DFT results

optB88-vdW//rev-vdW-DF2 gives the reaction TiI4* → TiI3* + I* on Al-terminated γ-TiAl(110) precovered with 3.7 CH3CH(CH2)CH3 per nm² (1.37 nm² cell) (remark: the same calculation in rev-vdW-DF2 missed its lab check on clean surfaces' barriers; the surface itself rearranges; the layer rearranges into a higher form than its reference, and a lower one may exist; may include a further rebuilding of the surface; it binds differently on the clean surface; DFT didn't follow the whole path; the clean surface's value is doubtful) a change in transition-state energy from the clean surface, with both energies relative to the gas of 1.53 eV.
transition-state theory on PBEsol with r2SCAN+rVV10's prefactor gives a single Zn adatom at a close-packed step of Al(100) (remark: the same calculation in r2SCAN+rVV10 missed its lab check on barriers; the prefactor is assumed, and may be tenfold off) a step-edge exchange rate per path for adatom descent at 25 °C of 5300 s⁻¹, a step-edge exchange rate per path for adatom descent at 100 °C of 350000 s⁻¹, a step-edge exchange rate per path for adatom descent at 250 °C of 4.1e+07 s⁻¹ and a step-edge exchange rate per path for adatom descent at 400 °C of 5.7e+08 s⁻¹.
HSE predicts that La on Hf's site next to Lu on Hf's site in monoclinic HfO2 (P21/c) (charge -1, spin 1/2, about C1 symmetry, nucleus: O with 1 Hf at 2.07 Å, 1 O at 2.13 Å, 1 Lu at 2.14 Å and 1 La at 2.30 Å, with the most spin) (remark: this charge is never the stable one) has a ¹⁷O A_iso of -55.0 MHz, an A_dip(¹⁷O) (A∥ = A_iso + 2A_dip) of -88.0 MHz, an e²qQ/h for ¹⁷O of -9.46 MHz, a quadrupole asymmetry parameter of 0.23, a site spin magnetisation (Voronoi-cell integration) of 0.535 electrons and a Ns↑ − Ns↓ in the atom's PAW sphere of 0.010 electrons.
PBEsol ΔSCF on r2SCAN geometries predicts that Ga on Si's site next to interstitial Cu in α-quartz SiO2 (P3221) (charge 0, atom: Cu with 4 O at 1.98 to 2.41 Å, part of the defect) (remark: such values missed their lab check, which had only other elements) has a Cu 2p core-level shift with respect to the copper interstitial in the +1 charge state of -1.56 eV.
TASK predicts that V_N near the interfaces of Si₃N₄ on polar-terminated Al₀.₂₅Ga₀.₇₅N (5.9 Å into the Al0.25Ga0.75N from interface 2, the N face, (000-1), of Al0.25Ga0.75N against Si3N4, at a site bonded to 2 Al + 2 Ga) (remark: one site in one model; shallow levels aren't counted) has an equilibrium charge state with EF = E_VBM of Al₀.₂₅Ga₀.₇₅N of 1 e and a charge state with the lowest formation energy for EF at the CBM of Al₀.₂₅Ga₀.₇₅N of -1 e.
r2SCAN+rVV10//rev-vdW-DF2 predicts that solid Mg2(thd)2(dmamp)2 (molecular crystal, space group P-1, 1 formula unit per primitive cell) (remark: the same calculation in rev-vdW-DF2 missed its lab check on differences between like compounds; melting and decomposition are ignored; a very soft mode may overstate the entropy and pressure) has a log10 of the vapor pressure in Pa at 25 °C of -9.3, a log10 of the vapor pressure in Pa at 150 °C of -0.4, a log10 of the vapor pressure in Pa at 200 °C of 1.9, a log10 of the vapor pressure in Pa at 250 °C of 3.7 and a solid–vapour equilibrium temperature at 1 Torr of 479 K.
HSE predicts that a Si vacancy defect near the (001) Si/Si₂N₂O interface (3.5 Å into the Si from interface 2, at a site bonded to 4 Si) (remark: one site in one model; a nearby site is lower; a lower state of another sort isn't counted; includes a wider rearrangement of the stack; the carrier is trapped on other atoms nearby; its rebonding leaves an atom further out short of a bond; not converged with the cell's size; this method missed its lab check) has a defect effective U parameter centered on charge state 0 of 0.37 eV.
r²SCAN gives fcc Cu Σ5 (310)[001] symmetric tilt GB with H on an interstitial site (one H atom per 0.20 nm² of boundary, pulled along its normal at 0 K with the lateral lattice held, 40-site bicrystal 3.6 Å across at its narrowest with boundaries 12 Å apart) (remark: not checked against measurements) an ideal tensile strength change Δσ_max/σ_max(clean GB) of -12.5 %.